Calculated properties

| compound | system | method | remark | result |
|---|---|---|---|---|
| alpha-quartz SiO2 | C dopant on an O site next to a Ge dopant on a Si site, charge -2, atom: Si with 3 O at 1.63 to 1.65 Å and 1 C at 1.79 Å, part of the defect | DFT (r2SCAN) | - | ground-state Bader charge of Si 3.15 e; Bader charge difference Δq of Si (defective minus pristine crystal) -0.11 e |
| Si(100)-(2×1):H,OH with one of each on every dimer and all OH along the same edge of the row | surface Si atom (bonded to O and 2 Si, and to F of the adsorbate; 1.3 Å below the adsorbate-free surface's top heavy atom) beside reacted NF3 (split into N (on Si) and 3 × F (on Si)), areal coverage of 0.85 per square nanometer | r²SCAN on r²SCAN+rVV10 geometries | other products may be lower | ground-state Bader charge of Si 1.13 e; Si Bader charge (core-hole state, incl. hole charge) 0.75 e |